Q: What does LAK on r2SCAN geometries give for an In atom (bonded to 5 O at 2.10 to 2.24 Å) in InGaZnO$_{4}$ in a low-density amorphous state at 5.53 g/cm³ (quenched structure 5, no defects) (remark: such values missed their lab check, which had only other elements; a learned potential made the glass)?
A: The ¹¹⁵In C_Q is -142 MHz.

Task: estimate the LAK on r2SCAN geometries result for an In atom (with a share of the trapped electrons; neighbours O at 2.18, 2.22, 2.28 and 2.28 Å; nearest metal Zn at 2.94 Å; 2.71 Å from the defect) at interstitial H (charge -1; as a hydroxyl; nearest metals Zn at 2.4 Å, Zn at 2.4 Å, Zn at 2.6 Å, Zn at 2.7 Å and In at 2.7 Å) in amorphous multicomponent oxide with In, Ga and Zn cations in a mole ratio of 1:3:6 (remark: such values missed their lab check, which had only other elements; a learned potential made the glass; it may ionize in a larger cell; metals trap two of the electrons, and in HSE06 such forms are almost never as stable as charge +1).
Answer: ¹¹⁵In C_Q -220 MHz and quadrupole asymmetry parameter η 0.14

Task: estimate the HSE06 on r2SCAN geometries result for an In atom (with a share of the trapped electrons; neighbours O at 2.07, 2.08 and 2.20 Å; nearest metal Zn at 3.06 Å; 2.7 Å from the defect) at interstitial H (charge -1; as a hydroxyl; nearest metals In at 2.6 Å, In at 2.6 Å, In at 2.6 Å, In at 2.7 Å and In at 3.4 Å) in amorphous multicomponent oxide with In, Ga and Zn cations in a mole ratio of 10:1:1 (remark: such values missed their lab check, which had only other elements; a learned potential made the glass; it may ionize in a larger cell; metals trap two of the electrons, and in HSE06 such forms are almost never as stable as charge +1).
Answer: ¹¹⁵In C_Q 254 MHz and quadrupole asymmetry parameter η 0.42

Q: What does HSE06 on r2SCAN geometries give for an In atom (bonded to 6 O at 2.14 to 2.45 Å) in amorphous multicomponent oxide with In, Ga and Zn cations in a mole ratio of 5:1:3 (quenched structure 4, no defects) (remark: such values missed their lab check, which had only other elements; a learned potential made the glass)?
A: The ¹¹⁵In C_Q is -89 MHz.

Task: estimate the LAK on r2SCAN geometries result for an In atom (bonded to 6 O at 2.03 to 2.41 Å) in amorphous In-Ga mixed oxide with a molar In-to-Ga ratio of 1:1 (quenched structure 4, no defects) (remark: such values missed their lab check, which had only other elements; a learned potential made the glass).
Answer: ¹¹⁵In C_Q -393 MHz

Task: estimate the HSE06 on r2SCAN geometries result for an In atom (bonded to 5 O and 1 H; to 5 O without the defect; 2.16 Å from the defect) at an O vacancy holding one H (charge +1; as H on metal; the missing O was bonded to 1 In, 1 Ga and 1 Zn; nearest metals Ga at 2.0 Å, Zn at 2.0 Å, In at 2.2 Å, In at 3.2 Å and In at 3.3 Å) in amorphous In-Ga-Zn oxide (In:Ga:Zn = 4:2:3) (remark: such values missed their lab check, which had only other elements; a learned potential made the glass; includes a lasting rearrangement of the glass).
Answer: ¹¹⁵In C_Q -224 MHz

Q: What does HSE06 on r2SCAN geometries give for an In atom (bonded to 5 O at 2.10 to 2.17 Å) in amorphous In-Ga mixed oxide with a molar In-to-Ga ratio of 3:1 (quenched structure 4, no defects) (remark: such values missed their lab check, which had only other elements; a learned potential made the glass)?
A: The ¹¹⁵In C_Q is 195 MHz.

Q: What does LAK on r2SCAN geometries give for an In atom (bonded to 6 O; 2.68 Å from the defect) at interstitial H (charge +1; as a hydroxyl; nearest metals Zn at 2.3 Å, Zn at 2.5 Å, Zn at 2.5 Å, In at 2.6 Å and In at 2.7 Å) in amorphous multicomponent oxide with In, Ga and Zn cations in a mole ratio of 3:1:2 (remark: such values missed their lab check, which had only other elements; a learned potential made the glass)?
A: The ¹¹⁵In C_Q is -105 MHz.

Task: estimate the DFT-r2SCAN result for an In atom (with a share of the trapped electrons; neighbours O at 2.08, 2.14 and 2.23 Å; nearest metal In at 2.83 Å; 1.76 Å from the defect) at an O vacancy (charge 0; the missing O was bonded to 3 In; nearest metals In at 1.8 Å, In at 1.9 Å, In at 2.7 Å, Zn at 3.0 Å and Zn at 3.3 Å) in amorphous In-Zn mixed oxide with a molar In-to-Zn ratio of 1:1 (remark: such values missed their lab check, which had only other elements; a learned potential made the glass; the sign means little, as η is near 1).
Answer: ¹¹⁵In C_Q 269 MHz and quadrupole asymmetry parameter η 0.98

Q: What does DFT-r2SCAN give for an In atom (bonded to 6 O at 2.09 to 2.31 Å) in amorphous In-Ga-Zn oxide (In:Ga:Zn = 3:1:1) (defect-free, quenched sample 4) (remark: such values missed their lab check, which had only other elements; a learned potential made the glass; the sign means little, as η is near 1)?
A: The ¹¹⁵In C_Q is 190 MHz and the quadrupole asymmetry parameter η is 0.94.

Task: estimate the DFT-r2SCAN result for an In atom (bonded to 5 O at 2.05 to 2.32 Å) in amorphous multicomponent oxide with In, Ga and Zn cations in a mole ratio of 1:3:2 (quenched structure 5, no defects) (remark: such values missed their lab check, which had only other elements; a learned potential made the glass).
Answer: ¹¹⁵In C_Q 253 MHz and quadrupole asymmetry parameter η 0.53

Q: What does HSE06 on r2SCAN geometries give for an In atom (bonded to 5 O at 2.07 to 2.43 Å) in amorphous In-Ga oxide (In:Ga = 2:1) (defect-free, quenched sample 1) (remark: such values missed their lab check, which had only other elements; a learned potential made the glass)?
A: The ¹¹⁵In C_Q is -221 MHz.

Q: What does DFT-r2SCAN give for an In atom (bonded to 5 O; 2.56 Å from the defect) at an O vacancy holding one H (charge +1; as H on metal; the missing O was bonded to 3 In; nearest metals In at 2.1 Å, In at 2.3 Å, In at 2.6 Å, In at 2.9 Å and In at 3.3 Å) in amorphous multicomponent oxide with In, Ga and Zn cations in a mole ratio of 5:1:6 (remark: such values missed their lab check, which had only other elements; a learned potential made the glass)?
A: The ¹¹⁵In C_Q is -235 MHz and the quadrupole asymmetry parameter η is 0.41.

Q: What does HSE06 on r2SCAN geometries give for an In atom (bonded to 5 O at 2.07 to 2.21 Å) in amorphous In-Ga oxide (In:Ga = 1:2) (defect-free, quenched sample 2) (remark: such values missed their lab check, which had only other elements; a learned potential made the glass)?
A: The ¹¹⁵In C_Q is -196 MHz.

Q: What does r2SCAN with semicore states give for an In atom (bonded to 5 O at 2.08 to 2.18 Å) in amorphous In-Zn oxide (In:Zn = 1:2) (defect-free, quenched sample 2) (remark: such values missed their lab check, which had only other elements; a learned potential made the glass)?
A: The ¹¹⁵In C_Q is 153 MHz.

Q: What does HSE06 on r2SCAN geometries give for an In atom (bonded to 6 O; 3.86 Å from the defect) at an O vacancy holding one H (charge -1; as H on metal; the missing O was bonded to 3 Ga; nearest metals Ga at 1.9 Å, Ga at 2.0 Å, Ga at 2.6 Å, Ga at 3.2 Å and Ga at 3.4 Å) in amorphous In-Ga mixed oxide with a molar In-to-Ga ratio of 1:5 (remark: such values missed their lab check, which had only other elements; a learned potential made the glass; metals trap two of the electrons, and in HSE06 such forms are almost never as stable as charge +1)?
A: The ¹¹⁵In C_Q is -203 MHz.

Q: What does HSE06 on r2SCAN geometries give for an In atom (with a share of the trapped electrons; neighbours O at 2.09, 2.17, 2.18, 2.21 and 2.42 Å; nearest metal Ga at 2.80 Å; 2.01 Å from the defect) at an O vacancy (charge 0; the missing O was bonded to 2 In, 1 Ga and 1 Zn; nearest metals Ga at 1.7 Å, In at 2.0 Å, In at 2.2 Å, Zn at 2.2 Å and Zn at 3.1 Å) in amorphous multicomponent oxide with In, Ga and Zn cations in a mole ratio of 2:1:1 (remark: such values missed their lab check, which had only other elements; a learned potential made the glass; it may ionize in a larger cell)?
A: The ¹¹⁵In C_Q is 136 MHz and the quadrupole asymmetry parameter η is 0.66.

Q: What does HSE06 on r2SCAN geometries give for an In atom (with a share of the trapped electrons; neighbours O at 2.10, 2.12, 2.12 and 2.64 Å; nearest metal In at 2.88 Å; 3.46 Å from the defect) at an O vacancy holding one H (charge -1; as H on metal; the missing O was bonded to 2 In, 1 Ga and 1 Zn; nearest metals Zn at 1.9 Å, In at 2.0 Å, In at 2.5 Å, Ga at 2.6 Å and Zn at 3.2 Å) in amorphous In-Ga-Zn oxide (In:Ga:Zn = 2:1:2) (remark: such values missed their lab check, which had only other elements; a learned potential made the glass; metals trap two of the electrons, and in HSE06 such forms are almost never as stable as charge +1)?
A: The ¹¹⁵In C_Q is 192 MHz and the quadrupole asymmetry parameter η is 0.74.

Task: estimate the LAK on r2SCAN geometries result for an In atom (bonded to 6 O; 3.76 Å from the defect) at interstitial H (charge -1; as a hydroxyl; nearest metals In at 2.6 Å, In at 2.6 Å, In at 2.8 Å, In at 2.9 Å and In at 3.0 Å) in non-crystalline In$_{2}$O$_{3}$ (remark: such values missed their lab check, which had only other elements; a learned potential made the glass; it may ionize in a larger cell; metals trap two of the electrons, and in HSE06 such forms are almost never as stable as charge +1; includes a lasting rearrangement of the glass).
Answer: ¹¹⁵In C_Q 215 MHz

Q: What does HSE06 on r2SCAN geometries give for an In atom (bonded to 5 O at 2.05 to 2.26 Å) in amorphous multicomponent oxide with In, Ga and Zn cations in a mole ratio of 4:1:1 (quenched structure 2, no defects) (remark: such values missed their lab check, which had only other elements; a learned potential made the glass)?
A: The ¹¹⁵In C_Q is -378 MHz.

Q: What does HSE06 on r2SCAN geometries give for an In atom (bonded to 5 O at 2.06 to 2.24 Å) in amorphous In-Ga-Zn oxide (In:Ga:Zn = 2:2:1) (defect-free, quenched sample 2) (remark: such values missed their lab check, which had only other elements; a learned potential made the glass)?
A: The ¹¹⁵In C_Q is 253 MHz.

Q: What does DFT-r2SCAN give for an In atom (bonded to 6 O; 3.23 Å from the defect) at interstitial H (charge +1; as a hydroxyl; nearest metals In at 2.6 Å, In at 2.7 Å, In at 2.9 Å, In at 3.0 Å and In at 3.2 Å) in amorphous In-Zn mixed oxide with a molar In-to-Zn ratio of 5:1 (remark: such values missed their lab check, which had only other elements; a learned potential made the glass; the sign means little, as η is near 1)?
A: The ¹¹⁵In C_Q is 182 MHz and the quadrupole asymmetry parameter η is 0.92.

Q: What does r2SCAN with semicore states give for an In atom (bonded to 6 O at 2.12 to 2.56 Å) in amorphous In-Ga-Zn oxide (In:Ga:Zn = 3:2:1) (defect-free, quenched sample 1) (remark: such values missed their lab check, which had only other elements; a learned potential made the glass; the sign means little, as η is near 1)?
A: The ¹¹⁵In C_Q is 165 MHz.

Task: estimate the LAK on r2SCAN geometries result for an In atom (bonded to 5 O at 2.08 to 2.22 Å) in amorphous In-Zn mixed oxide with a molar In-to-Zn ratio of 1:5 (quenched structure 1, no defects) (remark: such values missed their lab check, which had only other elements; a learned potential made the glass).
Answer: ¹¹⁵In C_Q 282 MHz